Simulation summary

According to LDA+SOC, Fr2NaAlF6 (space group Fm-3m) has a bulk modulus of 50 GPa.
According to r2SCAN, Nb2Ru (space group P-3m1) (at the lattice parameters of Hf2Ru) has an electronic DOS in a window of about ±0.2 eV centered on the Fermi energy of 0.451 states/eV per atom.
According to EAM (force field), ordered W0.5Mo0.5 (space group Fd-3m) has a V/N of 15.9 Å³/atom.
At the r2SCAN level, LuCuSi (space group P63mc) (biaxial ε_∥ = +2%, (0001) plane) shows a softest optical mode frequency at q = 0 (negative if unstable) of 101.1 cm^-1.